Calculated properties

Al3 Cu2 (P-3m1, no. 164); PET-OMAD-S (machine-learned potential); K0: 106 GPa
Sn1 Sr2 (Fm-3m, no. 225); PBEsol; K0: 27 GPa
Sn (Cmcm); r2SCAN; K0: 38 GPa [expt.: Sn (I41/amd): bulk modulus = 52 GPa (commercial purity)]
Ir1 Ni1 Sn4 (P4/mmm, no. 123); HSE06; K0: 112 GPa
Sc2Se3 (scandium(III) selenide) (P21/m, no. 11); PET-OMat-S (machine-learned potential); K0: 39 GPa
Ag1 Br1 I2 Sr1 (C2, no. 5); HSE06; K0: 20 GPa
Al1 In1 N1 Sb1 (P3m1, no. 156); PBEsol; K0: 72 GPa
Al1 Mn1 Sn1 (I4mm, no. 107); PBEsol; K0: 137 GPa
LiAgZnSiSe4 (I-4); PET-MAD-S 1.6+D3(BJ) (machine-learned potential); K0: 50 GPa
As2 In5 P2 Sb1 (I-4m2, no. 119); PET-OMat-S (machine-learned potential); K0: 48 GPa
C4 Hf1 Nb2 Ta1 (Cmmm, no. 65); SevenNet-l3i5 (machine-learned potential); K0: 293 GPa
Lu2 Rh1 Zr1 (P4/mmm, no. 123); PET-OMat-S (machine-learned potential); K0: 82 GPa
SrAl2H2 (P-3m1); PBEsol; K0: 44 GPa
NaVCl6 (R-3); PET-OMAD-S (machine-learned potential); K0: 7 GPa
K1 Li1 Mg1 Te2 (I-4m2, no. 119); PBEsol; K0: 20 GPa
Ca3 S4 Sn1 (P4/mmm, no. 123); PET-OMat-S (machine-learned potential); K0: 55 GPa
Ag1 La2 Si3 (P-6m2, no. 187); PET-OMat-S (machine-learned potential); K0: 76 GPa
Y2CoRu3P4 (C222); PET-OMat-S (machine-learned potential); K0: 155 GPa
Al4 Cd1 O8 Zn1 (R3m, no. 160); PET-MAD-S 1.6 (machine-learned potential); K0: 191 GPa
Rb3LaCl6 (R-3); PBEsol; K0: 14 GPa
Li1 Na3 Te2 (P-4m2, no. 115); MACE-MPA-0 (machine-learned potential); K0: 22 GPa
Br2 Fr1 K2 O1 Rb1 (I4mm, no. 107); PBEsol; K0: 15 GPa
Cd6S2SeTe3 (P3m1); PET-OMat-S (machine-learned potential); K0: 40 GPa
Mg2 Sc1 Zn1 (P4mm, no. 99); PBEsol; K0: 51 GPa